With rev-vdW-DF2 with spin-orbit coupling, we obtain for 6-layer WSe2 (stacking AbA/CaC/AbA/CaC/AbA/BcB) (registry given bottom first, anions in caps) (remark: not checked against measurements) a mean electrostatic potential at layer 2's atoms minus layer 1's (from the bottom) of 60.0 mV, a mean electrostatic potential at layer 3's atoms minus layer 2's (from the bottom) of -49.4 mV, a mean electrostatic potential at layer 4's atoms minus layer 3's (from the bottom) of 49.4 mV, a mean electrostatic potential at layer 5's atoms minus layer 4's (from the bottom) of -51.8 mV and a mean electrostatic potential at layer 6's atoms minus layer 5's (from the bottom) of -61.5 mV.